1. wurtzite GaN [P63mc], Mn on Ga's site, charge 0, spin 2, about C3v symmetry, nucleus: Ga with 4 N at 1.93 to 1.96 Å, 3.19 Å from the atom with the most spin, mean of 6 alike: PBEsol on HSE06 geometries (remark: the sign means little, as η is near 1) quadrupole coupling eQVzz/h of ⁶⁹Ga 4.02 MHz
2. gaseous MoCl4(OMe)⁻, triplet, anion of: tetrachloro(methoxo)molybdenum: B2GP-PLYP-D3(BJ)//ωB97X-D3(BJ) (remark: the singlet is spin-contaminated, so the true gap is probably about twice this) electronic energy of the singlet relative to the triplet 0.37 eV
3. amorphous Si3N4 with 4.3 NH2 and 4.3 NH per nm², reaction N-H* + Ru(dmpd)2 → N-Ru(dmpd)* + Hdmpd (Ru(dmpd)2 = bis(2,4-dimethylpentadienyl)ruthenium) at a full inhibitor layer of acetylacetone (enol) (bound by Hacac + NH2* → C5H7O2* + NH3; 3.4 per nm²), less one molecule per cell,, 1.16 nm² cell, gas at 10 Pa: transition-state theory on optB88-vdW//r2SCAN+rVV10 (remark: not checked against measurements; a higher saddle may lie on the way; its edge-sharing tetrahedra may be unusually reactive; one patch of a glass that a learned potential made; the slab has a lower form; with estimated vibrations) Arrhenius activation energy of the reaction from the adsorbed state (250 °C) 2.59 eV, log10 of the rate constant of the reaction from the adsorbed state in s⁻¹ (250 °C) -12.1, log10 of the reaction probability per collision (250 °C) -21.2
4. Ge4Se3S [P-1, #2], As_Ge center, an ordered alloy, on the 2i site with 1 S + 2 Se neighbours at a mean 2.53 Å, in the growth that favours it most, with chemical potentials relative to the elements of -0.16 eV for As and 0 eV for Ge: r2SCAN+rVV10 with HSE06 band edges (remark: not checked against measurements) formation energy with Fermi level at valence band top (charge +1) 0.34 eV, formation energy with Fermi level at valence band top (charge 0) 1.38 eV, formation energy with Fermi level at valence band top (charge -1) 2.10 eV, formation energy with Fermi level in mid gap 1.07 eV
5. amorphous In-Ga-Zn-O (In:Ga:Zn = 3:1:2), metal with a share of the trapped electrons at an O vacancy holding one H (charge -1; with two electrons trapped on metals): r2SCAN ΔSCF (remark: not checked against measurements; a learned potential made the glass; most sites may ionize in a larger cell; some sites include a lasting rearrangement of the glass; most sites are probably less stable than at charge +1) scatter (1σ) of the core-level In 3d binding-energy shift (over 16 sites where that is In) 0.31 eV
6. gaseous MoF4, name: molybdenum tetrafluoride: ωB97M-V//ωB97X-D3(BJ) (remark: not checked against measurements) vertical ionization energy 10.12 eV, adiabatic ionization energy 9.56 eV, vertical electron affinity 0.52 eV, adiabatic electron affinity 2.45 eV, anion vertical detachment energy 3.81 eV
7. amorphous In-Ga-Zn oxide (In:Ga:Zn = 1:3:2), O atom (bonded to 2 Ga and 1 Zn at 1.81 to 2.07 Å) (the higher in coupling of 2 such), defect-free, quenched sample 7: HSE06 on r2SCAN geometries (remark: such values missed their lab check; a learned potential made the glass) quadrupole coupling C_Q of ¹⁷O 5.52 MHz
8. the gas-phase dissociation GaMe2(NiPr2)⁺ → GaMe2 + NiPr2⁺ (rearranged): ωB97M-V//ωB97X-D3(BJ) (remark: not checked against measurements) dissociation energy at 0 K 1.43 eV
9. Si(100)-(2×1), with one OH and one H on each dimer, and every OH on the same side of the row, Mo(CO)6 adsorbed, 1.18 nm² cell: r2SCAN+rVV10 (remark: not checked against measurements) molecular adsorption energy (negative if bound) -0.49 eV
10. amorphous In-Ga-Zn-O (In:Ga:Zn = 1:1:4), Zn atom (neighbours O at 1.86, 1.96 and 2.13 Å; H at 1.67 Å; nearest metal Ga at 2.68 Å; 1.67 Å from the defect) at interstitial H (charge 0; as H on metal; nearest metals Zn at 1.7 Å, Zn at 1.7 Å, Zn at 3.3 Å, Ga at 3.4 Å and In at 3.5 Å): LAK on r2SCAN geometries (remark: a learned potential made the glass; the structure isn't a minimum in HSE06; the isotropic part lacks core polarization; this form is never the stable one in HSE06) isotropic ⁶⁷Zn hyperfine coupling -8.8 MHz, principal ⁶⁷Zn hyperfine value (smallest in size) 7.7 MHz, principal ⁶⁷Zn hyperfine value (middle in size) -12.2 MHz, principal ⁶⁷Zn hyperfine value (largest in size) -22.0 MHz
11. amorphous SiO2 with 4.1 OH groups per square nanometer, reaction (O)2Hf(NEtMe)2* + H2O → (O)2Hf(NEtMe)(OH)* + HNEtMe (co-reactant's ligand exchange; following O-H* + Hf(NEtMe)4 → O-Hf(NEtMe)3* + HNEtMe and then O-H* + O-Hf(NEtMe)3* → (O)2Hf(NEtMe)2* + HNEtMe; the grafted Hf is bonded to two O of the surface), 1.45 nm² supercell: transition-state theory on ωB97M-V//r2SCAN+rVV10 (remark: r2SCAN+rVV10 missed its lab check on barriers; one patch of a glass that a learned potential made; the products lie above the transition state; the reference surface relaxed to a lower form) log10 of the rate constant of crossing the barrier in s⁻¹ (from the adsorbed state, 100 °C) 9.2, log10 of the rate constant of crossing the barrier in s⁻¹ (from the adsorbed state, 200 °C) 9.8, log10 of the rate constant of crossing the barrier in s⁻¹ (from the adsorbed state, 300 °C) 10.3, log10 of the rate constant of crossing the barrier in s⁻¹ (from the adsorbed state, 400 °C) 10.6
12. Rh [Fm-3m], randomly placed interstitial N atoms, 2.9 per 100 lattice sites: DFT-PBEsol density of states at the Fermi level 1.3 states/(eV atom)
13. distorted form of the adsorbate-free c-TaN(100) surface, surface Ta atom (bonded to 5 N, and to N of the adsorbate; 0.6 Å below the adsorbate-free surface's top heavy atom) beside intact adsorbed SiMe3(NMe2), adsorption density 0.65 nm⁻²: r2SCAN ΔSCF on r2SCAN+rVV10 geometries (remark: its lab check passed, but had no case like this; the thin slab distorts; the surface is metastable, as it has a lower form; the slab is probably too thin, so it may be 0.4 eV off; at best metastable, as a reacted form is lower) core-level Ta 4f7/2 binding-energy shift (relative to the substrate's own line) 0.01 eV, initial-state part of the Ta 4f7/2 shift (relative to the substrate's own line) -0.03 eV, final-state (screening) part of the Ta 4f7/2 shift (relative to the substrate's own line) 0.04 eV
14. Ru(EtCp)2 adsorbed on bare AlN(10-10), coverage 0.59 per nm², intact: HSE06-D3//r2SCAN+rVV10 (remark: not checked against measurements; partly dissociated, with a bond stretched by over 18%) adsorption energy (negative if bound) -1.93 eV
15. Al(C2H5)2(CH3)* → Al(C2H5)(CH3)* + C2H5* on Al-terminated Al3Ta(110): RPBE//rev-vdW-DF2 activation barrier from the adsorbed reactant 0.15 eV, energy of the transition state relative to the gas-phase reactant 0.01 eV
16. amorphous In-Ga-Zn-O (In:Ga:Zn = 2:1:3), O atom (bonded to 1 In, 1 Ga and 1 Zn; 3.05 Å from the defect) at an O vacancy (charge 0; the missing O was bonded to 1 In, 2 Ga and 1 Zn; nearest metals Ga at 1.5 Å, In at 1.9 Å, Zn at 2.0 Å, Ga at 2.4 Å and In at 3.2 Å): LAK on r2SCAN geometries (remark: such values missed their lab check; a learned potential made the glass; the sign means little, as η is near 1) quadrupole coupling C_Q of ¹⁷O -4.34 MHz
17. InGaZnO4 [P2/m], Li on Zn's site next to a vacancy of O, with its cations ordered, on the O site with 3 In + 1 Zn neighbours at a mean 2.12 Å, net spin 0 μB at charge +1 and 1 μB at charge 0, in a metastable form at charge +1: HISS (remark: one charge is never the lowest (negative U); from an extrapolated curve; such values missed their lab check) relaxation energy (charge 0, from the geometry of charge +1) 0.97 eV, Huang Rhys factor (charge 0, from the geometry of charge +1) 39
18. ZrO2:Ni (Pca2₁, 6.25% cation-site substitution, 3.12% of O sites vacant for charge balance), mechanically free, single SQS configuration Zr30Ni2O62, uniform polarization flip, spacer layers turn polar and polar layers turn into spacers: DFT-PBEsol (remark: not checked against measurements) switching barrier 28.2 meV per formula unit, energy of the reversed state relative to the start, with the dopants left in place 19.9 meV per formula unit, spontaneous polarization (half the charge switched along c) 43.2 μC/cm²
19. NH2 adsorbed on the Al-terminated Al3Ti(110) surface: rev-vdW-DF2 (remark: this method missed its lab check) formation energy (against NH3(g) and H2(g)) -1.06 eV
20. gaseous AlH2(CF3)⁺, doublet, rearranged, cation of: dihydrido(trifluoromethyl)aluminium: ωB97X-D3(BJ) Hirshfeld charge on the Al atom 0.80 e, Hirshfeld charge on each H atom -0.08 e, Hirshfeld spin population on the Al atom 0.01, Hirshfeld spin population on each H atom 0.00
21. gaseous CrO2H2, name: dihydridodioxochromium: ωB97X-D3(BJ) Hirshfeld charge on the Cr atom 0.70 e, Hirshfeld charge on each O atom -0.27 e, Hirshfeld charge on each H atom -0.08 e
22. Rh single atom + 2 V_Se2 (adjacent columns) in free-standing 1H-MoSe2 monolayer: rev-vdW-DF2 on r2SCAN+rVV10 geometries (remark: the same calculation in r2SCAN+rVV10 missed its lab check) binding energy (at its deepest site, against the free atom, positive if bound) 5.71 eV, energy relative to the free atom (at the transition state for passing through) -5.45 eV, energy relative to an adatom on the pristine sheet (at its deepest site) -2.71 eV, energy relative to an adatom on the pristine sheet (at the transition state for passing through) -2.44 eV
23. 3C-silicon carbide, W_i center: DD-RSH-CAM (remark: a lower state may be missing; spin-orbit coupling matters here, and is left out; less sure for a partly filled d or f shell; this method missed its lab check) transition level above valence band (+1/0) 1.94 eV, transition level below conduction band (+1/0) 0.50 eV
24. m-zirconium dioxide, Si_Zr–F_O complex, lowest-energy configuration for each charge state: hybrid DFT (HSE06) (remark: not checked against measurements) relaxation volume (charge +1, Fermi level at the valence band top) -2.6 Å³, relaxation volume (charge +1, Fermi level at the conduction band bottom) -3.2 Å³, slope of the formation energy with tensile biaxial strain in the (001) plane (charge +1, Fermi level at the valence band top) 202 meV/%, slope of the formation energy with tensile strain under uniaxial stress along [100] (charge +1, Fermi level at the valence band top) 66 meV/%